According to ωB97M-V//r2SCAN+rVV10, the reaction ZrI* + F* + HI(g) → ZrI2* + HF(g) at a top Zr atom (originally bonded to 6 F; already out on the surface, 6.4 Å from its lattice site) on fluorinated monoclinic ZrO2(-111), with 18.0 F per nm² (in a rebuilt form of the surface, 1.33 nm² cell) (remark: not checked against measurements; a state may be metastable; the surface has many rebuilt forms, and lower ones may exist; the surface is metastable, as it has a lower form) has a reaction energy ΔE for taking up the ligand of 0.41 eV.